Q: What does rev-vdW-DF2 give for TiCl2I (Cmcm)?
A: The ΔE_f is -1.6 eV atom⁻¹.

Task: estimate the DFT (r2SCAN) result for Na3FeSiCO7 (P21/m) (remark: not the ground state).
Answer: ΔE_f -2.1 eV atom⁻¹

Q: What does vdW-DF3-opt2 give for WMoS2Te2 (P-3m1, no. 164)?
A: The ΔE_f is -0.5 eV atom⁻¹.

Task: estimate the PET-OMat-S (machine-learned potential) result for Hf2Mo2C3Si (P3m1, no. 156).
Answer: ΔE_f -0.5 eV atom⁻¹

Task: estimate the r²SCAN+SOC result for BaMgAg (P4/nmm, no. 129).
Answer: ΔE_f -0.2 eV atom⁻¹

Q: What does MACE-MPA-0 (machine-learned potential) give for Ti4C2O (C2/m, no. 12)?
A: The ΔE_f is -1.3 eV atom⁻¹.

Task: estimate the DFT (PBEsol) result for Sr3Ni3Ga4 (R3m, no. 160).
Answer: ΔE_f -0.4 eV atom⁻¹

Task: estimate the DFT (r2SCAN) result for HfPt2Cu (I4/mmm, no. 139).
Answer: ΔE_f -0.9 eV atom⁻¹

Q: What does PET-MAD-S 1.6 (machine-learned potential) give for LaAu2GaSi (P4/nmm, no. 129)?
A: The ΔE_f is -0.8 eV atom⁻¹.

Q: What does PET-MAD-S 1.6 (machine-learned potential) give for In7N3P3As (Cm)?
A: The ΔE_f is -0.2 eV atom⁻¹.

Task: estimate the GAM result for CeCoSb2 (P4/nmm) (remark: doubtful: it includes the strain energy of another functional's geometry).
Answer: ΔE_f -0.4 eV atom⁻¹

Q: What does RPA@r²SCAN give for Co3Si2Ge2 (Cm)?
A: The ΔE_f is -0.1 eV atom⁻¹.

Q: What does DFT (r2SCAN) give for Mg2Zn2SiGeO8 (Cm, no. 8)?
A: The ΔE_f is -2.3 eV atom⁻¹.

Q: What does DFT (PBEsol) give for Pd2Ni3GeSi3 (Amm2, no. 38)?
A: The ΔE_f is -0.5 eV atom⁻¹.

Q: What does PET-OMat-S (machine-learned potential) give for AuAsTe (C2/m, no. 12) (remark: doubtful: it relaxed to a cell whose proportions differ from the given one's by over 8%)?
A: The ΔE_f is 0.0 eV atom⁻¹.

Q: What does DFT (PBEsol) give for Ag2Ga3Sn3 (C222)?
A: The ΔE_f is 0.1 eV atom⁻¹.

Task: estimate the hybrid DFT (HSE06) result for Ta5WRu4 (P4/mmm) (remark: doubtful: it includes the strain energy of another functional's geometry).
Answer: ΔE_f -0.4 eV atom⁻¹

Q: What does DFT (r2SCAN) give for VPtGa (I4mm, no. 107)?
A: The ΔE_f is -0.5 eV atom⁻¹.

Task: estimate the HSE06+D3(BJ) result for a two-dimensional crystal of Ta2Mo3S10 (Cm, no. 8) (layer number N = 1) (remark: doubtful: it includes the strain energy of another functional's geometry).
Answer: ΔE_f -1.0 eV atom⁻¹

Q: What does DFT (PBEsol) give for Mn2Fe3Ni2 (C2/m, no. 12) (remark: not the ground state; doubtful)?
A: The ΔE_f is 0.0 eV atom⁻¹.

Task: estimate the DFT (r2SCAN) result for RbCdSbBr2Cl4 (C2, no. 5).
Answer: ΔE_f -1.3 eV atom⁻¹

Q: What does SCAN+rVV10 give for CsAgS3 (C2/c, no. 15) (remark: doubtful: it includes the strain energy of another functional's geometry)?
A: The ΔE_f is -0.6 eV atom⁻¹.

Q: What does MACE-MPA-0 (machine-learned potential) give for ZrFe4Si2 (P42/mnm, no. 136)?
A: The ΔE_f is -0.5 eV atom⁻¹.

Q: What does DFT (r2SCAN) give for Sc6C2Bi3 (I4/mmm, no. 139)?
A: The ΔE_f is -0.8 eV atom⁻¹.